Simulation summary

Formula  Space group  Functional  G-modulus [GPa]  Tensile modulus [GPa]
HfRhGa  No. 62  r2SCAN  39  109
TaV2C  Cm  r2SCAN  94  241